Crystal; Case; Theory; Remark; Result
Bi-doped Σ11 (332)[11̄0] symmetric tilt grain boundary in bcc Mo; most compressed Mo substitutional site, solute coverage 1/0.93 nm⁻²; r²SCAN; this method missed its lab check; segregation energy from a substitutional site in bulk Mo (negative if bound) 0.15 eV
In at the coincidence interface of Mo(110) with Ru(0001); one solute atom per 1.05 nm², matched at 15:16 surface cells, rotated by 24.7°, Ru strained by 3% and 0.9%; r²SCAN; "not checked against measurements; an idealized interface, with no sites tried inside the Ru"; segregation energy from a substitutional site in bulk Mo (negative if bound) (most stable site) -0.49 eV